ZrTiC (R3m) by DFT-PBEsol => average DOS within approximately ±0.4 eV of the Fermi level 0.505 states/eV per atom
orthorhombic GeSi4C7 (Amm2, No. 38) by r2SCAN+rVV10 => average DOS within approximately ±0.4 eV of the Fermi level 0.191 states/eV per atom
orthorhombic Zr4NO (Pmmm, No. 47) by DFT-r2SCAN => average DOS within approximately ±0.4 eV of the Fermi level 0.445 states/eV per atom, relative energy vs. I41md ordering 1.770 meV per atom
tetragonal LaZnAlGaSn (P4mm, No. 99) by v2-sregTM => average DOS within approximately ±0.4 eV of the Fermi level 0.473 states/eV per atom